Ti3Hf2CN4 (space group I4mm) / GGA-PBEsol / elastic constant C33 555.4 GPa / elastic constant C44 155.3 GPa / Poisson's ratio (Hill average) 0.225 / longitudinal speed of sound in a polycrystal 7.561 km/s / transverse speed of sound in a polycrystal 4.503 km/s / elastic Debye temperature 680.3 K
Al3Ga4CuLa2 (space group P-4m2), neutral vacant aluminum site (5-fold site), 30-atom cell, chemical potentials of the pure elements / N12 (remark: doubtful: it includes the strain energy of another functional's geometry) / formation energy 0.64 eV
PdPt4Ti5 (space group P4/mmm) / OFR2 (remark: doubtful: it includes the strain energy of another functional's geometry) / formation energy -0.85 eV/atom
NaKPH (space group P3m1) / GGA-PBEsol / volume 22.3 Å³/atom